Computed values

r²SCAN+U run on Ni13MnO14 (P-1, No. 2) finished: magnetization M = 0.11 Bohr magnetons per atom
r²SCAN run on K8Li4Ba3Ni3As6S6 (Pmma, No. 51) finished: magnetization M = 0.00 Bohr magnetons per atom
r²SCAN run on Cs2HfTe3 (Cmcm, No. 63) finished: magnetization M = 0.00 Bohr magnetons per atom
r²SCAN+rVV10 run on NH4KC2O4·H2O (P-1) finished: magnetization M = 0.00 Bohr magnetons per atom